PBEsol gives a single Y adatom on Ru(10-10) (remark: the same calculation in r2SCAN+rVV10 missed its lab check on metal adatoms) an E<sub>ad</sub>, free-atom reference (negative for exothermic adsorption) of -6.738 eV.
r2SCAN+rVV10 predicts that a lone Hf adatom on an octahedrally coordinated (1T) SnS<sub>2</sub> monolayer (remark: this method missed its lab check on metal adatoms; may depend on the cell and k-mesh) has an E<sub>ad</sub>, free-atom reference (negative for exothermic adsorption) of -6.610 eV.
r2SCAN+rVV10 predicts that a single copper adatom on Ta(110) whose surface layer is a quarter Cr (remark: this method missed its lab check on metal adatoms; the added element's arrangement is assumed) has an E<sub>ad</sub>, free-atom reference (negative for exothermic adsorption) of -4.012 eV.
RPBE gives an individual W atom on the (100) surface of Nb (remark: the same calculation in r2SCAN+rVV10 missed its lab check on metal adatoms) an E<sub>ad</sub>, free-atom reference (negative for exothermic adsorption) of -6.997 eV.
RPBE gives a single W adatom on W(110) with a 3:1 W:Au mixed surface layer (remark: the same calculation in r2SCAN+rVV10 missed its lab check on metal adatoms; the added element's arrangement is assumed) an E<sub>ad</sub>, free-atom reference (negative for exothermic adsorption) of -6.369 eV.
PBEsol predicts that a single cobalt adatom on Cu(111) whose surface layer is a quarter Ni (remark: the same calculation in r2SCAN+rVV10 missed its lab check on metal adatoms; the added element's arrangement is assumed) has an E<sub>ad</sub>, free-atom reference (negative for exothermic adsorption) of -3.641 eV.
PBEsol predicts that an adsorbed Sb monomer on Si(100)-(2×1) with one H at each end of every surface dimer (remark: not checked against measurements) has an E<sub>ad</sub>, free-atom reference (negative for exothermic adsorption) of -2.215 eV.
RPBE predicts that a single Ir adatom on 1.5% biaxially tensile-strained Au(111) (remark: the same calculation in r2SCAN+rVV10 missed its lab check on metal adatoms; functionals disagree on its spin) has an E<sub>ad</sub>, free-atom reference (negative for exothermic adsorption) of -3.188 eV.
HSE06+D3(BJ)//r2SCAN+rVV10 predicts that a single Mg adatom on bare wurtzite ZnO(10-10) (remark: the same calculation in r2SCAN+rVV10 missed its lab check on metal adatoms; the adatom is metastable, as it's lower once it enters or rearranges the surface) has an E<sub>ad</sub>, free-atom reference (negative for exothermic adsorption) of -1.770 eV.
r2SCAN+rVV10 predicts that a lone F adatom on an octahedrally coordinated (1T) HfSe<sub>2</sub> monolayer (remark: not checked against measurements; may depend on the cell and k-mesh) has an E<sub>ad</sub>, free-atom reference (negative for exothermic adsorption) of -2.984 eV.
r2SCAN+rVV10 predicts that one Ge atom adsorbed on the bare (0001) surface of α-Al<sub>2</sub>O<sub>3</sub> (remark: not checked against measurements) has an E<sub>ad</sub>, free-atom reference (negative for exothermic adsorption) of -1.993 eV.
PBEsol gives a single Sb adatom on bare GaAs(110) (remark: not checked against measurements) an E<sub>ad</sub>, free-atom reference (negative for exothermic adsorption) of -2.224 eV.
r2SCAN+rVV10 predicts that an individual In atom on the (111) surface of Pd (remark: this method missed its lab check on metal adatoms; the slab's magnetism may be an artefact) has an E<sub>ad</sub>, free-atom reference (negative for exothermic adsorption) of -4.030 eV.
RPBE predicts that a single Ru adatom on Pt(111) with a quarter monolayer of C (remark: the same calculation in r2SCAN+rVV10 missed its lab check on metal adatoms; the added element's arrangement is assumed) has an E<sub>ad</sub>, free-atom reference (negative for exothermic adsorption) of -4.777 eV.
rev-vdW-DF2 gives an isolated Co atom on TiN(111) precovered with 1 ML of NH at the next-layer N positions (remark: the same calculation in r2SCAN+rVV10 missed its lab check on metal adatoms; the adatom is metastable, as it's lower once it enters or rearranges the surface; it has partly or wholly broken a bond of the surface; an idealized termination) an E<sub>ad</sub>, free-atom reference (negative for exothermic adsorption) of -3.248 eV.
PBEsol predicts that a single cobalt adatom on Mo(110) whose surface layer is a quarter Ti (remark: the same calculation in r2SCAN+rVV10 missed its lab check on metal adatoms; functionals disagree on its spin; the added element's arrangement is assumed) has an E<sub>ad</sub>, free-atom reference (negative for exothermic adsorption) of -5.225 eV.